Computed values

Q: What does r²SCAN give for strontium calcium iridium oxide (Sr2CaIrO6) in I4/m, #87?
A: The E_form is -2.4 eV atom⁻¹.

Q: What does r²SCAN give for LaPdGe in P-6m2?
A: The E_form is -1.0 eV atom⁻¹.

Task: estimate the r²SCAN result for PbTh(PO4)2 in P-1, #2.
Answer: E_form -2.8 eV atom⁻¹

Q: What does r2SCAN+rVV10 give for thallium manganese plutonium selenide (Tl3MnPu2Se6) in C2/m, #12?
A: The E_form is -1.1 eV atom⁻¹.

Task: estimate the r2SCAN+rVV10 result for AgInSiSe4 in I-4, #82.
Answer: E_form -0.5 eV atom⁻¹

Q: What does r²SCAN give for strontium niobium oxide (SrNbO3) in P4/mbm, #127?
A: The E_form is -3.1 eV atom⁻¹.

Q: What does r²SCAN give for ZrTi2W in P4/mmm?
A: The E_form is 0.1 eV atom⁻¹.

Task: estimate the r2SCAN+rVV10 result for calcium manganese indium selenide (CaMnIn4Se8) in R3m, #160.
Answer: E_form -0.9 eV atom⁻¹

Q: What does r²SCAN give for SrPdH3 in Pm-3m?
A: The E_form is -0.6 eV atom⁻¹.

Task: estimate the r2SCAN+U+rVV10 result for cesium cadmium vanadium chloride (CsCd2VCl8) in P-1, #2.
Answer: E_form -1.5 eV atom⁻¹

Task: estimate the r²SCAN result for NaLi3Ru2O6 in C2/m.
Answer: E_form -1.7 eV atom⁻¹

Q: What does r²SCAN give for Zr6OS in R-3, #148?
A: The E_form is -1.2 eV atom⁻¹.

Task: estimate the r²SCAN result for intermetallic YZrRu2 in P4/mmm, #123.
Answer: E_form -0.5 eV atom⁻¹

Q: What does r²SCAN give for intermetallic SrMg3 in R-3m, #166?
A: The E_form is -0.1 eV atom⁻¹.

Task: estimate the r²SCAN result for CaAl in I4/mmm.
Answer: E_form -0.3 eV atom⁻¹

Task: estimate the r²SCAN result for double perovskite Sr2YbIrO6.
Answer: E_form -2.5 eV atom⁻¹